First-principles data

Q: What does HSE06 give for Cd2AsI (I-42d)?
A: The D_calc is 5.144 g/cm3, the mean NN distance is 2.707 angstrom, the a-axis lattice constant is 6.513 angstrom, the lattice parameter c is 12.98 angstrom and the mean bond length between the I site and its 4 nearest neighbours is 3.123 angstrom.

Q: What does HSE06 give for YIn3O6 (R3)?
A: The D_calc is 6.695 g/cm3, the mean NN distance is 2.138 angstrom, the a-axis lattice constant is 5.556 angstrom, the lattice parameter c is 14.73 angstrom, the avg. distance from In to its 6 NNs is 2.196 angstrom and the avg. distance from Y to its 6 NNs is 2.277 angstrom.

Task: estimate the r²SCAN result for Sc4Pt3 (R-3m).
Answer: D_calc 9.315 g/cm3, mean NN distance 2.779 angstrom, a-axis lattice constant 4.595 angstrom, lattice parameter c 22.38 angstrom and mean bond length between the Pt site and its 8 nearest neighbours 2.818 angstrom

Task: estimate the r²SCAN result for Mo3C2P (R32).
Answer: D_calc 8.029 g/cm3, mean NN distance 2.245 angstrom, a-axis lattice constant 5.275 angstrom, lattice parameter c 8.826 angstrom, avg. distance from P to its 6 NNs 2.331 angstrom and avg. distance from C to its 6 NNs 2.276 angstrom

Q: What does r2SCAN+D3(BJ) give for Hf2Zr2SeS4Te3 (Pm)?
A: The D_calc is 5.945 g/cm3, the mean NN distance is 2.644 angstrom, the a-axis lattice constant is 6.481 angstrom, the b lattice parameter is 3.735 angstrom, the lattice parameter c is 13.08 angstrom and the lattice angle β of the conventional cell is 94.67 °.

Experimentally, AuCu (tetra-auricupride, P4/mmm) has a density of 15.03 g/cm³.
Task: estimate the r²SCAN result for AuCu (Pmma) (remark: doubtful: two programs disagree under PBEsol).
Answer: D_calc 14.90 g/cm3

Task: estimate the r²SCAN result for RuCu (P4/nmm).
Answer: D_calc 10.77 g/cm3, mean NN distance 2.516 angstrom, a-axis lattice constant 2.702 angstrom, lattice parameter c 6.952 angstrom and mean bond length between the Ru site and its 13 nearest neighbours 2.696 angstrom

Q: What does r²SCAN give for Sn4STe3 (C2/m)?
A: The D_calc is 6.118 g/cm3, the mean NN distance is 3.044 angstrom, the a-axis lattice constant is 14.62 angstrom, the b lattice parameter is 4.414 angstrom, the lattice parameter c is 7.590 angstrom and the lattice angle β of the conventional cell is 99.65 °.

Task: estimate the r²SCAN result for ZrTi2InB (P4/mmm).
Answer: D_calc 5.929 g/cm3, mean NN distance 2.386 angstrom, a-axis lattice constant 4.365 angstrom, lattice parameter c 4.595 angstrom and mean bond length between the Zr site and its 2 nearest neighbours 2.298 angstrom

Task: estimate the r²SCAN result for ordered CaSe0.25Te0.75 (R3m).
Answer: D_calc 3.083 g/cm3, mean NN distance 2.974 angstrom, a-axis lattice constant 4.895 angstrom, lattice parameter c 48.44 angstrom and mean bond length between the Ca site and its 4 nearest neighbours 3.010 angstrom

Q: What does r²SCAN give for Be2Zn3SSe4 (R3m)?
A: The D_calc is 4.693 g/cm3, the mean NN distance is 2.300 angstrom, the a-axis lattice constant is 3.826 angstrom, the lattice parameter c is 47.07 angstrom and the mean bond length between the Be site and its 4 nearest neighbours is 2.293 angstrom.

Task: estimate the r²SCAN result for CaAuZn2Sn (I4mm).
Answer: D_calc 7.542 g/cm3, mean NN distance 2.759 angstrom, a-axis lattice constant 4.281 angstrom, lattice parameter c 11.69 angstrom and mean bond length between the Ca site and its 16 nearest neighbours 3.471 angstrom

Task: estimate the r²SCAN result for NiCoSe2 (R-3m).
Answer: D_calc 6.336 g/cm3, mean NN distance 2.277 angstrom, a-axis lattice constant 3.441 angstrom, lattice parameter c 21.13 angstrom and mean bond length between the Se site and its 4 nearest neighbours 2.332 angstrom

Q: What does HSE06 give for PbLu2O4 (Cmcm)?
A: The D_calc is 10.08 g/cm3, the mean NN distance is 2.242 angstrom, the a-axis lattice constant is 3.339 angstrom, the b lattice parameter is 10.97 angstrom, the lattice parameter c is 11.18 angstrom and the avg. distance from Pb to its 6 NNs is 2.650 angstrom.

In experiments on Ca2SiO4 (phase not stated), the density is 3.27 g/cm³ (monoclinic).
Q: What does r²SCAN give for Ca2SiO4 (Fddd)?
A: The D_calc is 3.119 g/cm3, the mean NN distance is 1.829 angstrom, the a-axis lattice constant is 6.139 angstrom, the b lattice parameter is 9.808 angstrom, the lattice parameter c is 12.18 angstrom and the mean bond length between the Ca site and its 6 nearest neighbours is 2.378 angstrom.

Q: What does PBEsol give for Ag4IClBr2 (I-4)?
A: The D_calc is 5.373 g/cm3, the mean NN distance is 2.617 angstrom, the a-axis lattice constant is 6.168 angstrom, the lattice parameter c is 12.24 angstrom and the mean bond length between the Ag site and its 4 nearest neighbours is 2.666 angstrom.

Task: estimate the r²SCAN result for CaPbF4 (P4/mmm).
Answer: D_calc 5.828 g/cm3, mean NN distance 2.423 angstrom, avg. distance from Ca to its 8 NNs 2.402 angstrom and avg. distance from Pb to its 8 NNs 2.530 angstrom

Q: What does r²SCAN give for Ni2HfGe2 (I4/mmm)?
A: The D_calc is 10.14 g/cm3, the mean NN distance is 2.430 angstrom, the a-axis lattice constant is 3.813 angstrom, the lattice parameter c is 9.933 angstrom and the mean bond length between the Hf site and its 16 nearest neighbours is 3.040 angstrom.

Task: estimate the r2SCAN+rVV10 result for Nb2Mo2SSe7 (P3m1).
Answer: D_calc 6.310 g/cm3, mean NN distance 2.544 angstrom, a-axis lattice constant 3.366 angstrom, lattice parameter c 25.81 angstrom and mean bond length between the Nb site and its 6 nearest neighbours 2.580 angstrom

Q: What does HSE06 give for Be2Zn2Te3Se (C2)?
A: The D_calc is 5.290 g/cm3, the mean NN distance is 2.391 angstrom, the a-axis lattice constant is 12.75 angstrom, the b lattice parameter is 5.798 angstrom, the lattice parameter c is 5.790 angstrom and the lattice angle β of the conventional cell is 116.5 °.

Q: What does PBEsol give for CaSn2Se2S (Amm2)?
A: The D_calc is 5.118 g/cm3, the mean NN distance is 2.884 angstrom, the a-axis lattice constant is 5.864 angstrom, the b lattice parameter is 5.863 angstrom, the lattice parameter c is 17.65 angstrom and the avg. distance from S to its 6 NNs is 2.905 angstrom.

Q: What does r²SCAN give for NbTaV (Imma)?
A: The D_calc is 10.61 g/cm3, the mean NN distance is 2.731 angstrom, the a-axis lattice constant is 5.111 angstrom, the b lattice parameter is 5.425 angstrom, the lattice parameter c is 7.337 angstrom and the avg. distance from V to its 6 NNs is 2.595 angstrom.

Q: What does r2SCAN+D3(BJ) give for Y2In2Se3S3 (Cm)?
A: The D_calc is 4.550 g/cm3, the mean NN distance is 2.571 angstrom, the a-axis lattice constant is 20.04 angstrom, the b lattice parameter is 4.078 angstrom, the lattice parameter c is 7.036 angstrom and the lattice angle β of the conventional cell is 109.9 °.

Q: What does r²SCAN give for Pd5Ag2Cu (I4/mmm)?
A: The D_calc is 11.17 g/cm3, the mean NN distance is 2.764 angstrom, the a-axis lattice constant is 5.527 angstrom, the lattice parameter c is 7.894 angstrom and the mean bond length between the Ag site and its 12 nearest neighbours is 2.773 angstrom.